Calculated properties

| crystal | case | method | remark | depth of the projectile (below the host's highest atom, negative above it) [Å] |
|---|---|---|---|---|
| non-crystalline SiO2 having 1.4 free OH groups per nm² of surface | one impact of a neutral 25 eV O atom, at normal incidence, lateral offsets 0.34 Å from O (0.6 Å down from the top) and 1.46 Å from Si (1.2 Å down from the top), surface at 0 K, at F_max on the projectile | r2SCAN molecular dynamics | the slab is thin for this impact; one trajectory, not a mean; a learned potential made the glass | -0.17 |